Calculated properties

Task: estimate the RPBE//rev-vdW-DF2 result for Hf(CH3O)(CH3)(a) → Hf(CH3O)(a) + CH3(a), HfN(100), Hf/N termination (remark: this method puts whole depositions too far uphill).
Answer: reaction energy for separately adsorbed reactants and products 0.78 eV

Task: estimate the rev-vdW-DF2 result for Ta(CH3O)4(NH3)* + CH3O* formation from Ta(CH3O)5(NH3)* on the (10-11) plane of ε-TaN with a terminating N layer (remark: this method puts whole depositions too far uphill).
Answer: reaction energy for separately adsorbed reactants and products -1.65 eV

Q: What does rev-vdW-DF2//r2SCAN+rVV10 give for the reaction SiH2Cl2 → SiH2Cl* + Cl* (dissociative adsorption) on bare Ti(0001) (1.19 nm² cell) (remark: not checked against measurements; its electronic state is in doubt; other bonds change too; r2SCAN+rVV10's magnetism here may be an artefact)?
A: The E_rxn (product vs. separated reactants) is -5.40 eV.

Q: What does rev-vdW-DF2 give for the reaction TaF* → Ta* + F* on Si-terminated TaSi2(10-12) precovered with 3.9 Cl per nm² (surface cell area 1.53 nm²) (remark: this method puts whole depositions too far uphill; an adsorbed state may be short-lived)?
A: The reaction energy for separately adsorbed reactants and products is 1.20 eV.